Calculated properties

Compound & Case & Functional & Remark & Energy relative to AbA Ba stacking [meV per unit cell] & Interlayer spacing d (between the facing atomic planes) [Å] & Electrostatic potential jump from the vacuum below to the vacuum above [mV] & Interlayer C-mode frequency (rigid-layer approximation) [cm-1] & Interlayer breathing mode frequency in the rigid-layer approximation [cm-1] & Transferred electron density Δn (bottom layer → top layer) [×10¹² cm⁻²] \\
\hline
bilayer of boron phosphide on MoSSe (Se-Mo-S from the bottom) in AbA Cb stacking & atomic planes listed from the bottom, A/B/C for anions, layers strained to share one in-plane unit cell & r2SCAN+rVV10 & not checked against measurements & -25.58 & 3.349 & -491.9 & 28.3 & 56.0 & -9.82 \\